Computed values

Task: estimate the HSE06 result for a Si vacancy near the interface of HfSiO4 on Si(001) (0.4 Å into the Si from interface 1, the upper (001) face of Si against HfSiO4, at a site bonded to 2 O + 2 Si) (remark: one site in one model; one charge is only metastable; includes a wider rearrangement of the stack; not converged with the cell's size; this method missed its lab check).
Answer: (0/-2) charge transition level above the VBM of amorphous HfSiO₄ 3.97 eV and CTL (0/-2) depth below the a-HfSiO₄ CBM 1.93 eV

Task: estimate the r2SCAN result for Cl on Se's site next to interstitial H in zinc-blende ZnSe (space group F-43m) (charge 0).
Answer: average Bader charge of 2 Zn atoms 2.0 Å from the defect center 0.85 e, average Bader charge of 2 Zn atoms 3.1 Å from the defect center 0.86 e, average Bader charge of 4 Se atoms 3.7 Å from the defect center -0.79 e, average Bader charge of 2 Se atoms 4.0 Å from the defect center -0.80 e, average Bader charge of 2 Zn atoms 4.2 Å from the defect center 0.80 e and average Bader charge of 4 Se atoms 4.6 Å from the defect center -0.79 e